First-principles data

Within r2SCAN, Ba2Pd4InSb3 in P-4m2 is found to have an In 5p orbital occupancy per atom of 2.1, a Sb 5s orbital occupancy per atom of 1.7, an occupied Sb 5s band center relative to the Fermi level of -9.60 eV, a Sb 5p orbital occupancy per atom of 3.8 and an occupied Sb 5p band center relative to the Fermi level of -3.01 eV.
C6H18FeHgN4Sb2Se5 in P-1 was studied in r2SCAN+rVV10, where its C 2p orbital occupancy per atom equals 2.8, its occupied C 2p band center relative to the valence band maximum equals -7.04 eV, its Se 4p orbital occupancy per atom equals 4.7 and its occupied Se 4p band center relative to the valence band maximum equals -2.58 eV.
Within r2SCAN, indium vanadate (InVO4) in C2/m is found to have an O 2p orbital occupancy per atom of 4.8 and an occupied O 2p band center relative to the valence band maximum of -2.57 eV.
Within r2SCAN, Ba2Sr3Au2 in C2/m is found to have a Ba 5p orbital occupancy per atom of 6.0, an occupied Ba 5p band center relative to the Fermi level of -14.54 eV, an Au 5d orbital occupancy per atom of 9.9 and an occupied Au 5d band center relative to the Fermi level of -4.68 eV.